With optB86b-vdW, we obtain for monoclinic NbSeS$_2$ (P2$_1$/m) a D$_{calc}$ of 5.12 g/cm³, an energy relative to competing phases of 30 meV/atom and a density of states at the Fermi energy of 0.32 per eV per atom.

Calculations on tetragonal NaAlS$_2$ (I-42d) with r2SCAN+rVV10 yield a D$_{calc}$ of 2.14 g/cm³ and an E$_{coh}$ of 4.17 eV/atom.